Computed values

Task: estimate the r2SCAN result for the (011) surface of Fe3Al2Si4 (Cmcm) (no spin).
Answer: surface energy per unit area 2.02 J/m^2

Q: What does AFQMC on cohesion (with the RPA's size correction) give for Sr2BeN2 (I4/mmm)?
A: The AFQMC cohesive energy is 4.243 eV/atom and the correlation fraction of the cohesive energy (E_coh^corr/E_coh) is 43 %.

Task: estimate the r2SCAN result for tetragonal Ag4HfTe4 (No. 121).
Answer: incompressibility 38 GPa

Q: What does HSE06 give for rhombohedral ordered PbTe0.5S0.5 (No. 166)?
A: The calculated direct gap Eg^dir is 1.05 eV.